Simulation summary

Compound  Symmetry  System  Functional  Remark  Surface energy [J m-2]
Ag<sub>2</sub>SnY<sub>2</sub> (100)  P4/mbm  3.8 Å thick film  HSE06  doubtful: it includes the strain energy of another functional's geometry  0.98
AgCuSn (110)  F-43m  4.3 Å thick film  optB86b-vdW  doubtful: it includes the strain energy of another functional's geometry  1.00
TaW<sub>5</sub> (100)  C2/m  19.0 Å thick film  EAM (force field)  -  2.94
IrMo (101)  P4/mmm  8.9 Å thick film  r2SCAN  -  2.67
AgZn<sub>4</sub> (110)  I4/m  4.3 Å thick film  SCAN+rVV10  doubtful: it includes the strain energy of another functional's geometry  1.25
HfIn<sub>4</sub>Pd<sub>5</sub> (110)  P4/mmm  7.0 Å thick film  HISS  doubtful: it includes the strain energy of another functional's geometry  1.10
Mg4Rh2PtAu  R-3m  (10-10) surface, 3.8 Å film  r2SCAN+SOC  doubtful: it includes the strain energy of another functional's geometry  1.65
Al<sub>3</sub>AuSi<sub>2</sub>Y<sub>3</sub> (10-10)  P-62m  6.0 Å thick film  r2SCAN+SOC  -  1.17
Cu<sub>3</sub>Pt<sub>3</sub>Ti<sub>2</sub> (10-10)  R32  4.0 Å thick film  HSE06  doubtful: it includes the strain energy of another functional's geometry  1.75
Hf<sub>2</sub>RuSi<sub>2</sub> (010)  C2/m  4.0 Å thick film  HISS  doubtful: it includes the strain energy of another functional's geometry  2.66
Al<sub>5</sub>Fe<sub>4</sub>Ga (110)  P4/mmm  8.2 Å thick film  r2SCAN  doubtful: it includes the strain energy of another functional's geometry  1.39
Co<sub>3</sub>Ta (100)  I4/mmm  5.4 Å thick film  r2SCAN  -  2.78
AgAl<sub>3</sub>Ni (11-20)  R3m  7.1 Å thick film  HSE12s  doubtful: it includes the strain energy of another functional's geometry  1.12
Au<sub>4</sub>GaSc<sub>2</sub>Zn (11-20)  R-3m  11.5 Å thick film  r2SCAN  -  1.03
V2Mo3  R-3m  (10-11) surface, 10.8 Å film  PBEsol  -  3.44
Mo<sub>3</sub>W<sub>2</sub> (110)  I4/mmm  8.9 Å thick film  PBEsol  -  3.32